{"formula": "vapor-phase ligand metathesis of MoOF4 with BCl3 giving MoOClF3 and BCl2F", "xc": "ωB97X-D3(BJ)", "ΔSTS (298 K, 1 bar, singlet, step 2 of 2, vs. separated reactants) [J/(mol K)]": -160.8, "zero-point energy contribution to the transition-state enthalpy relative to the separated reactants (singlet pathway, step 2 of 2) [kJ mol⁻¹]": 2.3}